Calculated properties

Within r²SCAN, oxygen vacancy (V_O) close to the interface between amorphous HfO₂ and amorphous In₃GaZn₂O₈ (2.8 Å into the amorphous In3GaZn2O8 from interface 2, total charge +1, reaction: H in the O vacancy → the vacancy + H on a nearby anion) (remark: one path at one site in one model; the products have a lower arrangement; not checked against measurements) is found to have an activation energy for the reverse reaction, E_a,r of 0.76 eV.
Within r2SCAN+rVV10, an N dangling bond (backed by two Si and one Ga) near the interface of Si₃N₄ on the polar faces of Al₀.₂₅Ga₀.₇₅N (1.5 Å into the amorphous Si3N4 from interface 1, the metal face, (0001), of Al0.25Ga0.75N against Si3N4, total charge 0, reaction: N• + H2 → N-H + H) (remark: one path at one site in one model; the released atom ends up bonded, not free; more than one step, with one saddle converged; not checked against measurements) is found to have an activation energy for the reverse reaction, E_a,r of 2.32 eV.
The etch step (*Si)SiF3 + HF(g) → *SiH + SiF4(g) (HF breaking the last Si-Si back bond; once the site has reacted with 2 F2) on fluorine-terminated silicon (110) with one Si-F bond per top-layer atom (1.25 nm² cell) was studied in rev-vdW-DF2//r2SCAN+rVV10 (remark: r2SCAN+rVV10 missed its lab check on barriers; a higher saddle may lie on the way; a lower path may exist; may include the relief of strain in an etched pit), where its backward activation energy E_a,b (adsorbed products as reference) equals 4.16 eV.
Within HSE, a Si dangling bond backed by two Si and one O near the SiO₂/Si₀.₇₅Ge₀.₂₅(001) interface, with the Si₀.₇₅Ge₀.₂₅ strained to Si (0.7 Å into the Si0.75Ge0.25 from interface 2, total charge +1, reaction: Si-H → bare Si + H in a nearby bond) (remark: one path at one site in one model; this method missed its lab check) is found to have an activation energy for the reverse reaction, E_a,r of 0.74 eV.